DFT results

Formula; Space group; Theory; Remark; Result
CsKAs3; Fmmm; MS-PBEl; doubtful; mean electron effective mass 0.55 m_e
TaCo2Al5; I4/mmm; MS-PBEl; -; density of states within about 0.2 eV of the Fermi level 0.161 states/eV per atom
Sr3Ca3Pb10; C2; HSE12s; -; volume 32 Å³/atom
Al5Cu2; I4/mmm, tetragonal; WC; -; calculated band gap 0.0 eV